{"compound": "wurtzite ZnO with 16.7% Li and 16.7% In on the cation sublattice", "system": "stress-free, one quasi-random Zn32Li8In8O48 cell, uniform polarization reversal through the layered hexagonal structure", "method": "PBEsol", "remark": "not checked against measurements", "switching barrier Eb [meV per formula unit]": 56.4, "ΔE between final and initial polarization states, E_final − E_initial, with dopants kept on their original sites [meV per formula unit]": -0.4, "spontaneous polarization Ps (half the switched charge along c) [μC/cm²]": 77.9}
{"compound": "polar orthorhombic (Pca21) ZrO2 with Ca on 3.12% of the cation sites, compensating vacancies on 1.56% of the O sites and uncompensated vacancies on 3.12% of the O sites", "system": "stress-free, one quasi-random Zr31CaO61 cell, uniform polarization reversal through the tetragonal structure", "method": "PBEsol", "remark": "not checked against measurements", "switching barrier Eb [meV per formula unit]": 34.8, "ΔE between final and initial polarization states, E_final − E_initial, with dopants kept on their original sites [meV per formula unit]": 20.0, "spontaneous polarization Ps (half the switched charge along c) [μC/cm²]": 48.7}
{"compound": "polar orthorhombic (Pca21) Hf0.75Zr0.25O2 with Sr on 6.25% of the cation sites and compensating vacancies on 3.12% of the O sites", "system": "stress-free, one quasi-random Hf23Zr7Sr2O62 cell, uniform polarization reversal with oxygen crossing the cation planes, through Pbcm", "method": "r²SCAN", "remark": "not checked against measurements", "switching barrier Eb [meV per formula unit]": 144.2, "ΔE between final and initial polarization states, E_final − E_initial, with dopants kept on their original sites [meV per formula unit]": -3.4, "spontaneous polarization Ps (half the switched charge along c) [μC/cm²]": 63.8}
{"compound": "polar orthorhombic (Pca21) HfO₂ with La on 6.25% of the cation sites and V on 6.25% of the cation sites", "system": "stress-free, one quasi-random Hf28La2V2O64 cell, uniform polarization reversal with the polar and spacer layers swapping roles", "method": "r2SCAN+rVV10", "remark": "not checked against measurements; another path to the same state is lower", "switching barrier Eb [meV per formula unit]": 43.4}
{"compound": "polar orthorhombic (Pca21) Hf0.5Zr0.5O2 with Sr on 3.12% of the cation sites and compensating vacancies on 1.56% of the O sites", "system": "(111) film at -3% biaxial strain, one quasi-random Zr16Hf15SrO63 cell, uniform polarization reversal with oxygen crossing the cation planes, through Pbcm", "method": "PBEsol", "remark": "not checked against measurements", "switching barrier Eb [meV per formula unit]": 119.2, "ΔE between final and initial polarization states, E_final − E_initial, with dopants kept on their original sites [meV per formula unit]": -1.4, "spontaneous polarization Ps (half the switched charge along c) [μC/cm²]": 63.0}
{"compound": "polar orthorhombic (Pca21) ZrO₂ with Si on 3.12% of the cation sites and Sn on 3.12% of the cation sites", "system": "stress-free, one quasi-random Zr30SiSnO64 cell, uniform polarization reversal through the tetragonal structure", "method": "LDA", "remark": "not checked against measurements", "switching barrier Eb [meV per formula unit]": 15.1, "ΔE between final and initial polarization states, E_final − E_initial, with dopants kept on their original sites [meV per formula unit]": 9.8, "spontaneous polarization Ps (half the switched charge along c) [μC/cm²]": 46.1}
{"compound": "wurtzite Al₀.₆₇Sc₀.₃₃N carrying Zn on the cation sublattice at 4.17% site occupancy and O on the anion sublattice at 4.17% site occupancy", "system": "stress-free, one quasi-random Al30Sc16Zn2N46O2 cell, uniform polarization reversal through the layered hexagonal structure", "method": "PBEsol", "remark": "not checked against measurements", "switching barrier Eb [meV per formula unit]": 59.9, "ΔE between final and initial polarization states, E_final − E_initial, with dopants kept on their original sites [meV per formula unit]": 7.8}
{"compound": "w-AlN with 6.25% Si and 2.08% compensating vacancies on the cation sublattice", "system": "(0001) film at -3% biaxial strain, one quasi-random Al44Si3N48 cell, lowest unconstrained path found for polarization reversal in 48 formula units", "method": "PBEsol", "remark": "not checked against measurements", "switching barrier Eb [meV per formula unit]": 80.0}
{"compound": "wurtzite AlN with 8.33% Zn and 8.33% Ti on the cation sublattice", "system": "(0001) film at +1% biaxial strain, one quasi-random Al40Zn4Ti4N48 cell, lowest unconstrained path found for polarization reversal in 48 formula units", "method": "r²SCAN", "remark": "not checked against measurements", "switching barrier Eb [meV per formula unit]": 74.3}
{"compound": "wurtzite GaN with 4.17% Li and 4.17% Ta on the cation sublattice", "system": "stress-free, one quasi-random Ga44Li2Ta2N48 cell, uniform polarization reversal through the layered hexagonal structure", "method": "LDA", "remark": "not checked against measurements", "switching barrier Eb [meV per formula unit]": 377.8, "ΔE between final and initial polarization states, E_final − E_initial, with dopants kept on their original sites [meV per formula unit]": 2.7, "spontaneous polarization Ps (half the switched charge along c) [μC/cm²]": 134.5}
{"compound": "polar orthorhombic (Pca21) ZrO₂ with Sr on 6.25% of the cation sites and Nb on 12.5% of the cation sites", "system": "stress-free, one quasi-random Zr26Nb4Sr2O64 cell, lowest unconstrained path found for polarization reversal in 32 formula units", "method": "LDA", "remark": "not checked against measurements", "switching barrier Eb [meV per formula unit]": 11.2}
{"compound": "polar orthorhombic (Pca21) ZrO2 with Lu on 6.25% of the cation sites and compensating vacancies on 1.56% of the O sites", "system": "(111) film at 0% biaxial strain, one quasi-random Zr30Lu2O63 cell, uniform polarization reversal with oxygen crossing the cation planes, through Pbcm", "method": "r2SCAN+rVV10", "remark": "not checked against measurements", "switching barrier Eb [meV per formula unit]": 138.5, "ΔE between final and initial polarization states, E_final − E_initial, with dopants kept on their original sites [meV per formula unit]": 1.9, "spontaneous polarization Ps (half the switched charge along c) [μC/cm²]": 66.3, "out-of-plane spontaneous polarization [μC/cm²]": 38.6}
{"compound": "polar orthorhombic (Pca21) HfO2 with Sc on 6.25% of the cation sites and compensating vacancies on 1.56% of the O sites", "system": "(001) film at -1% biaxial strain, one quasi-random Hf30Sc2O63 cell, lowest unconstrained path found for polarization reversal in 32 formula units", "method": "r2SCAN+rVV10", "remark": "not checked against measurements; the path passes a structure below both polar states", "switching barrier Eb [meV per formula unit]": 31.8}
{"compound": "polar orthorhombic (Pca21) HfO2 with Sr on 6.25% of the cation sites and compensating vacancies on 3.12% of the O sites", "system": "(111) film at -2% biaxial strain, one quasi-random Hf30Sr2O62 cell, uniform polarization reversal with oxygen crossing the cation planes, through Pbcm", "method": "HSE06 on r2SCAN+rVV10 geometries", "remark": "not checked against measurements", "switching barrier Eb [meV per formula unit]": 150.8}
{"compound": "Ba-substituted polar orthorhombic Hf₀.₅Zr₀.₅O₂ with Ba on 3.12% of cation sites and 1.56% of the O sites vacant to compensate it", "system": "(001) film at 0% biaxial strain, one quasi-random Zr16Hf15BaO63 cell, uniform polarization reversal with the polar and spacer layers swapping roles", "method": "r2SCAN+rVV10", "remark": "not checked against measurements", "switching barrier Eb [meV per formula unit]": 67.5, "ΔE between final and initial polarization states, E_final − E_initial, with dopants kept on their original sites [meV per formula unit]": 28.4, "spontaneous polarization Ps (half the switched charge along c) [μC/cm²]": 49.0}
{"compound": "polar orthorhombic (Pca21) HfO2 with Er on 6.25% of the cation sites and compensating vacancies on 1.56% of the O sites", "system": "(001) film at -2% biaxial strain, one quasi-random Hf30Er2O63 cell, uniform polarization reversal with oxygen crossing the cation planes, through Pbcm", "method": "LDA", "remark": "not checked against measurements", "switching barrier Eb [meV per formula unit]": 141.0, "ΔE between final and initial polarization states, E_final − E_initial, with dopants kept on their original sites [meV per formula unit]": 2.1, "spontaneous polarization Ps (half the switched charge along c) [μC/cm²]": 67.2}
{"compound": "cerium-doped HfO₂ in the polar Pca2_1 phase, Ce on 12.5% of cation sites", "system": "(111) film at +2% biaxial strain, one quasi-random Hf28Ce4O64 cell, uniform polarization reversal with oxygen crossing the cation planes, through Pbcm", "method": "HSE06 on r2SCAN+rVV10 geometries", "remark": "not checked against measurements", "switching barrier Eb [meV per formula unit]": 201.1}
{"compound": "wurtzite AlN with 16.7% Ca and 16.7% Zr on the cation sublattice", "system": "(0001) film at 0% biaxial strain, one quasi-random Al32Ca8Zr8N48 cell, uniform polarization reversal through the layered hexagonal structure", "method": "PBEsol", "remark": "not checked against measurements", "switching barrier Eb [meV per formula unit]": 265.9, "ΔE between final and initial polarization states, E_final − E_initial, with dopants kept on their original sites [meV per formula unit]": -15.4, "spontaneous polarization Ps (half the switched charge along c) [μC/cm²]": 109.9}
{"compound": "ZrO₂ in the polar orthorhombic phase (space group Pca2_1, No. 29) with uncompensated V_O on 1.56% of O sites", "system": "(001) film at -2% biaxial strain, Zr32O63 cell, uniform polarization reversal through the tetragonal structure", "method": "HSE06 on r2SCAN+rVV10 geometries", "remark": "not checked against measurements", "switching barrier Eb [meV per formula unit]": 39.6}
{"compound": "Ca-substituted polar orthorhombic Hf₀.₂₅Zr₀.₇₅O₂ with Ca on 3.12% of cation sites and 1.56% of the O sites vacant to compensate it", "system": "stress-free, one quasi-random Zr24Hf7CaO63 cell, uniform polarization reversal with the polar and spacer layers swapping roles", "method": "r2SCAN+rVV10", "remark": "not checked against measurements", "switching barrier Eb [meV per formula unit]": 46.3, "ΔE between final and initial polarization states, E_final − E_initial, with dopants kept on their original sites [meV per formula unit]": 16.7, "spontaneous polarization Ps (half the switched charge along c) [μC/cm²]": 49.3}
{"compound": "wurtzite GaN doped with 16.7% In on the cation sites", "system": "(0001) film at 0% biaxial strain, one quasi-random Ga40In8N48 cell, lowest unconstrained path found for polarization reversal in 48 formula units", "method": "r2SCAN+rVV10", "remark": "not checked against measurements", "switching barrier Eb [meV per formula unit]": 119.7}
{"compound": "Zn-substituted polar orthorhombic Hf₀.₅Zr₀.₅O₂ with Zn on 3.12% of cation sites and 1.56% of the O sites vacant to compensate it", "system": "(111) film at 0% biaxial strain, one quasi-random Zr16Hf15ZnO63 cell, uniform polarization reversal with the polar and spacer layers swapping roles", "method": "LDA", "remark": "not checked against measurements", "switching barrier Eb [meV per formula unit]": 52.6, "ΔE between final and initial polarization states, E_final − E_initial, with dopants kept on their original sites [meV per formula unit]": 20.0, "spontaneous polarization Ps (half the switched charge along c) [μC/cm²]": 52.8}
{"compound": "polar orthorhombic (Pca21) ZrO2 with Ge on 6.25% of the cation sites and Sn on 6.25% of the cation sites", "system": "stress-free, one quasi-random Zr28Ge2Sn2O64 cell, uniform polarization reversal through the tetragonal structure", "method": "r2SCAN+rVV10", "remark": "not checked against measurements; the path passes a structure below both polar states", "switching barrier Eb [meV per formula unit]": 17.9}
{"compound": "Ba-substituted polar orthorhombic Hf₀.₅Zr₀.₅O₂ with Ba on 6.25% of cation sites and 3.12% of the O sites vacant to compensate it", "system": "(001) film at -2% biaxial strain, one quasi-random Hf15Zr15Ba2O62 cell, lowest unconstrained path found for polarization reversal in 32 formula units", "method": "r²SCAN", "remark": "not checked against measurements; the path passes a structure below both polar states", "switching barrier Eb [meV per formula unit]": 11.8}